{"compound": "H-covered buckled-dimer Si0.5Ge0.5(100)-p(2×2) (8.2 H per nm², starting from the bare surface)", "system": "A = 1.23 nm² per surface cell", "method": "r2SCAN+rVV10", "remark": "a rebuilt layer, which a real surface needn't reach; one random arrangement of the alloy", "average Bader charge, before surface modification, on surface Si atoms that receive 1 added H [e]": 0.08, "post-modification mean Bader charge of surface Si bound to 1 added H [e]": 0.89, "initial average length of the back bonds to germanium and silicon left intact by the modification, for surface silicon that binds 1 of the introduced hydrogen atoms [Å]": 2.387, "mean bond length of the unbroken Si–Ge and Si–Si backbonds after surface modification (surface Si bound to 1 of the added H atoms) [Å]": 2.404}
{"compound": "4H-SiC(0001), with one OH on each top Si atom", "system": "ordered monolayer of the silanetriol C11H27NO3Si (O-H* + R-Si(OH)3 → O-Si(OH)2R* + H2O, R = 11-aminoundecyl), surface density 4.88 molecules per nm², 2 in each cell", "method": "r2SCAN+rVV10 on rev-vdW-DF2 geometries", "remark": "this kind of calculation missed its lab check; on the hexagonally stacked one of this polytype's two terraces; such changes were mostly too negative; the silanes aren't cross-linked; the uncoated slab has two close forms, which differ in work function", "work function shift ΔΦ on coating (vacuum-level step, excluding band bending) [eV]": 0.44}
{"compound": "α-aluminium oxide", "space_group": "R-3c", "system": "Ga–vacancy defect pair (Ga_Al–V_Al), q = -1, S = 1, approximate C1 symmetry", "method": "r2SCAN on HSE06 geometries", "net spin magnetization summed over all Al sites [electrons]": -0.04, "net spin magnetization summed over all Ga sites [electrons]": 0.00, "net spin magnetization summed over all O sites [electrons]": 2.04}
{"compound": "reaction Ru(tmm)(CO)3* → Ru(tmm)(CO)2* + CO* on Ru(10-15) precovered with 8.9 NH per nm²", "system": "1.69 nm² cell, tmm: trimethylenemethane", "method": "r2SCAN+rVV10//rev-vdW-DF2", "remark": "the same calculation in rev-vdW-DF2 missed its lab check on clean surfaces' barriers", "reaction barrier measured from the adsorbed reactant [eV]": 0.09, "apparent activation barrier, referenced to the gas-phase reactant [eV]": -2.22}
{"compound": "α-cristobalite SiO2(101) bearing 2.4 trimethylsiloxy groups and 2.4 OH per nm²", "system": "one impact of a neutral 25 eV Ar atom, incident along the normal, on a line that passes 1.79 Å from H 0.4 Å above the top and 1.19 Å from H 0.1 Å below the top, slab at 0 K", "method": "r2SCAN molecular dynamics", "remark": "one trajectory, not a mean", "largest depth attained by Ar along the inward normal from the uppermost host atom (negative above it) [Å]": 2.99, "distance of closest approach between the projectile and any C atom [Å]": 2.45, "distance of closest approach between the projectile and any H atom [Å]": 1.82, "distance of closest approach between the projectile and any O atom [Å]": 1.84, "distance of closest approach between the projectile and any Si atom [Å]": 1.71}
{"compound": "surface decomposition of IrO(cod)* to Ir(cod)* + O* on Ir(100)", "system": "cod: 1,5-cyclooctadiene", "method": "r2SCAN+rVV10//rev-vdW-DF2", "remark": "the same calculation in rev-vdW-DF2 missed its lab check", "reaction barrier measured from the adsorbed reactant [eV]": 0.46}
{"compound": "adsorbed 3-atom W cluster on the clean hexagonal La2O3 (0001) facet", "system": "most stable cluster geometry obtained, surface reaction not included", "method": "rev-vdW-DF2", "remark": "the same calculation in r2SCAN+rVV10 missed its lab check", "energy gain per atom on clustering of isolated adatoms (positive if clustering is favourable) [eV]": 2.26, "energy to remove one atom from the cluster as an isolated adatom [eV]": 3.67, "energy per metal atom referenced to the bulk phase of the metal [eV]": 3.60, "binding energy per atom relative to free atoms (positive = bound) [eV]": 5.14}
{"compound": "diamond cubic Si", "space_group": "Fd-3m", "system": "Bi on Si's site next to a vacancy of Si, charge -1, spin 1, about C3v symmetry", "method": "HSE06 hybrid DFT", "net spin magnetization summed over all Bi sites [electrons]": 0.01, "net spin magnetization summed over all Si sites [electrons]": 1.99}
{"compound": "monoclinic hafnium dioxide", "system": "W–vacancy defect pair (W_Hf–V_O), 4-fold Hf-coordinated O site, mean distance 2.20 Å, total magnetic moment 2 μB for q = 0 and 3 μB for q = -1, metastable configuration for q = -1", "method": "DD-r2SCAN", "remark": "such values missed their lab check", "E_em^vert (e⁻ capture, initial q = 0) [eV]": 0.07, "vertical photoionisation energy for electron release from charge state -1 [eV]": 1.73}
{"compound": "HfF4(-111)", "system": "reaction HfH* + F* + H2(g) → HfH2* + HF(g) at a top Hf atom (originally bonded to 6 F), 1.78 nm² cell", "method": "r2SCAN+rVV10", "remark": "not checked against measurements", "reaction energy for uptake of the ligand [eV]": 2.16}
{"compound": "gas-phase reaction Al(CH3)ClF + HF → AlClF2 + CH4", "method": "r2SCAN-D4//ωB97X-D3(BJ)", "remark": "the same calculation in ωB97M-V missed its lab check on activation energies", "enthalpy of the singlet transition state relative to the separated reactants at 298 K [kJ/mol]": -38.4}
{"compound": "β-Si3N4(0001) with NH2 and NH coverages of 6.0 and 6.0 nm⁻²", "system": "band of the wag of NH2 bonded to Ru and Si (one mode per cell) at the reacting site after the step Ru(dmbd)(CO)3 → Ru(dmbd)(CO)2* + CO (dmbd = 2,3-dimethylbutadiene), A_cell = 1.5 nm²", "method": "DFT (PBEsol)", "remark": "not checked against measurements; the product may have lower forms", "IR intensity per cell with the field normal to the surface [km/mol]": 52}
{"compound": "amorphous InGaZnO4 with 7.7 HCl nm⁻² adsorbed on the clean surface", "system": "A = 1.16 nm² per surface cell", "method": "r2SCAN+rVV10", "remark": "a rebuilt layer, which a real surface needn't reach; one patch of a glass that a learned potential made", "initial mean length of the Zn–O back bonds that survive modification, for surface Zn that ends up lifted and bonded to 3 added Cl [Å]": 2.209, "average post-modification Zn–O bond distance over the unbroken backbonds of lifted surface Zn coordinated to 3 added Cl [Å]": 1.981}
{"compound": "the aqueous cleavage of the Y-O bond of YCl2(H2O)-OY(OH)2(H2O) (a cluster model of Y2O3) by HF", "system": "3 further explicit waters, etchant at 1 mol/L, a path on which the metal first binds the new group", "method": "ωB97M-V/SMD//B3LYP-D4", "remark": "this method missed its lab check; another path, with a much lower barrier, may be taken instead; the metal has fewer neighbors than in many solids, so may react far more easily than its film; the metal may hold too few waters; ωB97M-V's barriers on metals are below measured ones; forms with a further bridge, which can be much lower, were left out", "gas-phase electronic contribution to the activation free energy at 25 °C [kJ/mol]": 34.5, "implicit solvation contribution to the free energy barrier at 25 °C [kJ/mol]": 20.6, "contribution of the zero-point energy change to the free energy of activation at 25 °C [kJ/mol]": -3.7, "thermal enthalpy correction to ΔG‡ (excluding ZPE) at 25 °C [kJ/mol]": -4.5, "−TΔS contribution to ΔG‡ at 25 °C [kJ/mol]": 7.8}
{"compound": "Ti2N (dititanium nitride)", "space_group": "P42/mnm", "system": "cleavage along the (100) plane, anti-rutile-type structure, cut between atomic planes 0.46 Å apart, with Ti outermost on both sides", "method": "r2SCAN meta-GGA", "remark": "r2SCAN probably overstates the clean faces' magnetism", "unrelaxed E_sep (opening δ = 1.4 Å) [J m⁻²]": 3.970, "unrelaxed E_sep (opening δ = 1.9 Å) [J m⁻²]": 4.703, "unrelaxed E_sep (opening δ = 2.6 Å) [J m⁻²]": 5.392, "unrelaxed E_sep (opening δ = 3.6 Å) [J m⁻²]": 6.031, "unrelaxed W_sep at large separation [J m⁻²]": 6.475}
{"compound": "TiSi", "space_group": "Pnma", "system": "Cr migration by the interstitial mechanism, axes b < c < a", "method": "r2SCAN meta-GGA", "remark": "not checked against measurements", "migration energy along [010] [eV]": 0.85, "migration barrier in all three dimensions [eV]": 1.28, "transition-state solution energy of Cr, highest saddle, vs. elemental bulk Cr [eV]": 5.15}